Calculated properties

amorphous Al2O3 on amorphous SiO2, O vacancy with added H (charge +1; 1.1 Å into the amorphous Al2O3 from the interface; nearest its centre are H at 0.0 Å, Al at 1.7 Å and Al at 1.9 Å) in a stack / PBEsol on HSE06 geometries (remark: atoms' shifts narrowly missed their lab check; one small model of the interface) / initial-state Al 2p binding energy shift due to the defect, for a single atom 1.7 Å from the defect centre 0.75 eV / initial-state Al 2p binding energy shift due to the defect, for a single atom 1.9 Å from the defect centre 1.08 eV / initial-state O 1s BE shift due to the defect for the atom with the lower of 2 distinct values 2.5 Å from its center 0.65 eV / change in O 1s binding energy on introducing the defect (initial-state model, single atom, higher in value of 2 kinds of site 2.5 Å from the defect centre) 0.74 eV / initial-state O 1s binding energy shift due to the defect, for a single atom 2.6 Å from the defect centre 1.03 eV / defect-induced Al 2p core-level binding energy shift (initial-state approximation, mean of 2 atoms at 2.6 Å from the defect centre) 0.56 eV
non-crystalline Al₂O₃ layer over a non-crystalline InGaZnO₄ underlayer, O vacancy with added N (charge 0; spin moment 1 μB; 1.4 Å into the amorphous Al2O3 from the interface; nearest its centre are N at 0.0 Å, Al at 1.8 Å and Al at 1.9 Å) in a stack / PBEsol on HSE06 geometries (remark: atoms' shifts narrowly missed their lab check; one small model of the interface) / initial-state Al 2p binding energy shift due to the defect, for a single atom 1.8 Å from the defect centre -0.33 eV / defect-induced Al 2p core-level binding energy shift (initial-state approximation, mean of 2 atoms at 1.9 Å from the defect centre) -0.34 eV / initial-state O 1s binding energy shift due to the defect, for a single atom 2.7 Å from the defect centre -0.03 eV / initial-state O 1s BE shift due to the defect for the atom with the lower of 2 distinct values 2.8 Å from its center -0.12 eV / change in O 1s binding energy on introducing the defect (initial-state model, single atom, higher in value of 2 kinds of site 2.8 Å from the defect centre) 0.06 eV / mean initial-state O 1s core-electron binding energy shift (ΔCEBE) induced by the defect on 2 atoms lying 2.9 Å from its centre, the lower in value of 2 classes at that radius -0.07 eV
TiN(001)/amorphous Al₂O₃/TiN(001) with an excess of 5.2 O atoms nm⁻², Ti on Al's site (2.2 Å into the amorphous Al2O3 from the electrode's outer plane; nearest its centre are Ti at 0.0 Å, O at 1.8 Å and O at 2.0 Å) in a stack / PBEsol on r2SCAN geometries (remark: atoms' shifts narrowly missed their lab check; one small model of the interface; the stack has a lower, rebuilt form) / change in Al 2p binding energy on introducing the defect (initial-state model, single atom, higher in value of 2 kinds of site 3.0 Å from the defect centre) 0.25 eV / mean initial-state Ti 2p core-electron binding energy shift (ΔCEBE) induced by the defect on 2 atoms lying 3.1 Å from its centre, the lower in value of 2 classes at that radius 0.00 eV / defect-induced initial-state Ti 2p binding-energy shift averaged over 2 atoms 3.1 Å from the defect center (higher-valued of 2 site types at that distance) 0.06 eV / defect-induced O 1s core-level binding energy shift (initial-state approximation, mean of 2 atoms at 3.2 Å from the defect centre) 0.17 eV / initial-state Al 2p binding energy shift due to the defect, for a single atom 3.3 Å from the defect centre 0.07 eV